Simulation summary

gaseous [V(OEt)4]2 was studied in ωB97M-V//PBE0-D3(BJ) (remark: a ground state's spin is unsure), where its multiplicity (2S + 1) of the ground state equals 3.